DFT results

According to r2SCAN ΔSCF, an In atom (neighbours O at 2.12, 2.14, 2.20 and 2.25 Å; H at 1.87 Å; nearest metal Zn at 2.98 Å; 1.87 Å from the defect) at an O vacancy holding one H (charge +1; as H on metal; the missing O was bonded to 2 In and 2 Zn; nearest metals In at 2.0 Å, Zn at 2.2 Å, Zn at 2.2 Å, In at 2.6 Å and Zn at 3.2 Å) in amorphous InGaZnO4 (remark: not checked against measurements; a learned potential made the glass; without the cell's charged background, about 0.2 eV higher per unit of positive charge) has a core-level In 3d binding-energy shift (relative to its element's mean in the defect-free film) of 0.66 eV.